## ZnAgIn2Ba in I4mm
optB88-vdW results
N(E) within ~0.2 eV of E_F: 0.560 states/eV per atom

## La2GaSn2Ge in P-6m2
vdW-DF2 results
N(E) within ~0.2 eV of E_F: 0.569 states/eV per atom

## CSi4 in Imm2
LDA results
N(E) within ~0.2 eV of E_F: 0.054 states/eV per atom

## AlCuNiMo in F-43m
MS2 results
N(E) within ~0.2 eV of E_F: 0.831 states/eV per atom
Fermi-surface average of v_F: 2.468 10⁵ m/s
spin polarisation near the Fermi level: 37.48 %
largest single-site spin moment (m_max): 0.765 μB

## delafossite PdRhO2, -2% uniaxial strain along [11-20]
HSE06 results
N(E) within ~0.2 eV of E_F: 0.089 states/eV per atom
energy relative to the unstrained structure: 3.082 meV/atom
longitudinal stress in uniaxial tension (+) or compression (−): -4.151 GPa

## NiB in Pnma
WC results
N(E) within ~0.2 eV of E_F: 0.403 states/eV per atom

## In2Cu2AuPdZr2 in P-4m2, on the lattice of Zr2PdNiCu2In2
HSE12s results
N(E) within ~0.2 eV of E_F: 0.178 states/eV per atom

## MoSi2-type Au2Al in I4/mmm
optB88-vdW results
N(E) within ~0.2 eV of E_F: 0.239 states/eV per atom
Fermi-surface average of v_F: 11.71 10⁵ m/s

## PdBaP in P6_3/mmc
HSE06 results
remark: doubtful
N(E) within ~0.2 eV of E_F: 0.258 states/eV per atom

## Ba2IrO4 in I4/mmm, -1.5% uniaxial strain along [110], other dimensions held
r²SCAN results
N(E) within ~0.2 eV of E_F: 0.487 states/eV per atom
energy relative to the unstrained structure: 2.623 meV/atom
longitudinal stress in uniaxial tension (+) or compression (−): -3.749 GPa

## Mo3Ni in Pm-3n
LDA results
N(E) within ~0.2 eV of E_F: 1.004 states/eV per atom
modulus of rigidity (Hill average): 117.1 GPa
Hill Young's modulus E_H: 309.2 GPa
single-crystal elastic constant C11: 534.8 GPa
single-crystal elastic constant C12: 162.5 GPa
single-crystal elastic constant C44: 85.11 GPa

## Au3Pt in P4/mmm
r²SCAN results
N(E) within ~0.2 eV of E_F: 0.375 states/eV per atom
Fermi-surface average of v_F: 8.745 10⁵ m/s
direction-averaged Drude plasma frequency: 7.108 eV
intraband plasma energy for polarisation parallel to the basal plane: 7.140 eV
Drude plasma frequency for light polarized along c: 7.042 eV
directionally averaged resistivity–mean free path product: 9.282 10⁻¹⁶ Ω m²

## MoNb4 in I4/m
HSEsol results
N(E) within ~0.2 eV of E_F: 0.936 states/eV per atom

## Al2GaNiRh2Ti3 in Amm2
r2SCAN+rVV10 results
N(E) within ~0.2 eV of E_F: 0.323 states/eV per atom

## Pt4Cu in I4/m, +1.6% biaxial strain in the (001) plane, other dimensions held
r²SCAN results
N(E) within ~0.2 eV of E_F: 1.196 states/eV per atom
energy relative to the unstrained structure: 11.48 meV/atom
mean biaxial stress (tension positive): 7.417 GPa

## YZrPt in P4/nmm
HSE06 results
N(E) within ~0.2 eV of E_F: 0.759 states/eV per atom
modulus of rigidity (Hill average): 35.70 GPa
Hill Young's modulus E_H: 95.73 GPa
single-crystal elastic constant C11: 153.7 GPa
single-crystal elastic constant C12: 56.14 GPa
single-crystal elastic constant C13: 78.78 GPa